Simulation summary

Within r2SCAN+rVV10, the band of the Si-O stretch of O bonded to Hf and Si (mixed with the bend of OH bonded to Si; motion of the slab's own bonds; the lower in wavenumber of 2 such; 2 modes per cell) at the reacting site after the step O-H* + O-Hf(NEtMe)3* → (O)2Hf(NEtMe)2* + HNEtMe (earlier: Hf(NEtMe)4 binds at O-H and loses NEtMe as HNEtMe) on amorphous SiO2 with 4.1 OH per nm² (1.5 nm² cell) (remark: such values missed their lab check in r2SCAN+rVV10; one small patch, and a learned potential made the glass; the product may have lower forms) is found to have an intensity-weighted centroid of the harmonic frequencies of 964 cm^-1 and a harmonic frequency with H replaced by D of 895 cm^-1.